Within LAK on r2SCAN geometries, Bi-doped ZnO (P63mc, 1.39% of Zn sites substituted, 5.9×10²⁰ cm⁻³) (periodic neutral impurities, r2SCAN lattice of the undoped host, spin-orbit coupling neglected) (remark: not checked against measurements) is found to have a penetration of the Fermi level into the conduction band of 0.717 eV.
Within r²SCAN, Hf-doped GaN (P63mc, 1.39% of Ga sites substituted, 6.1×10²⁰ cm⁻³) (periodic neutral impurities, r2SCAN lattice of the undoped host, spin-orbit coupling neglected) (remark: not checked against measurements) is found to have an EF − EC (rigid-band approximation, undoped host at the same electron concentration) of 0.968 eV and a DOS at the Fermi level in the rigid-band approximation (undoped host, same electron density) of 1.3e+21 per eV per cm³.
Within TASK on r2SCAN geometries, MgZnO2 (Pmc2₁) with 12.5% Si substitution for Mg (2.6×10²¹ cm⁻³) (ordered alloy phase, periodic dopants in the neutral charge state, undoped r2SCAN lattice vectors, spin-orbit effects omitted) (remark: not checked against measurements) is found to have a Fermi level position above the CBM (pristine host, same electron density, compensating jellium) of 2.185 eV.
ZnTe (F-43m) with I on 6.25% of the Te sites (1.1×10²¹ cm⁻³) (periodic array of neutral dopants, at the undoped r2SCAN+rVV10 lattice, no spin-orbit coupling) was studied in LAK on r2SCAN geometries (remark: not checked against measurements; the sampled k-points may miss some valleys), where its Fermi level position above the CBM (pristine host, same electron density, compensating jellium) equals 0.570 eV.
I-doped InGaZnO4 (R3m, 1.56% of O sites, 7.7×10²⁰ cm⁻³) (Ga, Zn in separate layers, ordered array of neutral dopants, site adjacent to 1 Ga and 3 Zn atoms, undoped-host r2SCAN cell, SOC off) was studied in TASK on r2SCAN geometries (remark: not checked against measurements), where its Fermi level position above the CBM (pristine host, same electron density, compensating jellium) equals 0.925 eV.
Within LAK on r2SCAN geometries, ZnSe (F-43m) with Br on 3.12% of the Se sites (6.9×10²⁰ cm⁻³) (periodic array of neutral dopants, at the undoped r2SCAN lattice, no spin-orbit coupling) (remark: not checked against measurements) is found to have an EF − EC (rigid-band approximation, undoped host at the same electron concentration) of 1.073 eV and a DOS at the Fermi level in the rigid-band approximation (undoped host, same electron density) of 2.2e+21 per eV per cm³.
Within LAK on r2SCAN geometries, MgZnO2 (Pmc2₁) with 6.25% In substitution for Mg (1.3×10²¹ cm⁻³) (ordered alloy phase, periodic dopants in the neutral charge state, undoped r2SCAN lattice vectors, spin-orbit effects omitted) (remark: not checked against measurements) is found to have a Fermi level position above the CBM (pristine host, same electron density, compensating jellium) of 1.086 eV.
diamond (Fd-3m) with Sb on 0.781% of the C sites (1.4×10²¹ cm⁻³) (periodic array of neutral dopants, at the undoped r2SCAN lattice, no spin-orbit coupling) was studied in TASK on r2SCAN geometries (remark: not checked against measurements), where its penetration of the Fermi level into the conduction band equals 0.281 eV.